Calculated properties

vanadium(IV) oxyfluoride (VOF$_{2}$) (Imm2), 2D sheet, 2 layers by r2SCAN+D3(BJ) -> electron affinity 6.12 eV
In$_{2}$CuSe$_{3}$Cl (Cm), (010)-oriented surface, 6.1 Å film by r2SCAN+D3(BJ)-ATM -> electron affinity 4.44 eV